1. PF3 (P63), at 4 GPa: HSE06+D3(BJ) computed band gap 7.41 eV
2. HfSnTe4 (P-3m1, no. 164), at a pressure of 4 GPa: HSE12 computed band gap 0.00 eV
3. Ge3Sc2Se3Te3 (R3m, no. 160), at a pressure of 4 GPa: TM computed band gap 0.00 eV
4. V5PtC2 (Immm, no. 71): vdW-DF-cx computed band gap 0.00 eV
5. Sn2SeTe, sheet: DFT-HSE06 computed band gap 0.88 eV
6. In4ZrTe4 (P-1, no. 2), +2% strain along [001], no Poisson relaxation: DFT-PBEsol computed band gap 0.00 eV
7. TiMoCN (R3m), at 3 GPa: DFT (LDA) computed band gap 0.00 eV
8. Y2Ga2Se (R-3m, no. 166): DFT-r2SCAN computed band gap 0.00 eV
9. GaSiO3 (P-31m, no. 162), applied [1-100]–[0001] shear of +0.75%: GW (G0W0 from HSE06) computed band gap 6.85 eV
10. La3SnO2 (I4/mmm, no. 139): DFT-r2SCAN computed band gap 0.00 eV
11. Zr5S4 (I4/m, no. 87), (001) in-plane biaxial strain of +0.75%: DFT-PBEsol computed band gap 0.00 eV
12. Mg2Ge2Se3Te3 (Cm, no. 8), (001) in-plane biaxial strain of +1%: r2SCAN+rVV10 computed band gap 0.00 eV